Crystal & Case & Method & Remark & Result \\
\hline
bcc Mo(110) / 4 atomic planes of CsCl-type NiAl(110) / bcc Mo(110) junction & bottom/middle/top, surface cell ratio 6:4:6, ε_max = 3.1%, in-plane rotation of close-packed rows between adjacent crystals 16° (lower interface), 16° (upper interface) & RPBE & the same calculation in r2SCAN missed its lab check; an idealized interface & work of adhesion per unit area of the upper Mo to the NiAl 3.10 J m⁻² \\
N-terminated (111) interface of NaCl-structure TaN with (111)-oriented FCC Al & stacking from bottom to top, 13:16 coincidence cell, strain ≤ 0.4%, close-packed rows rotated by 14° from one crystal to the next & RPBE & the same calculation in r2SCAN missed its lab check; an idealized interface; a layer is distorted or partly rebuilt; counted to the lower form of the bare face & work of adhesion Wad of the TaN (lower)/Al (upper) interface 1.00 J m⁻² \\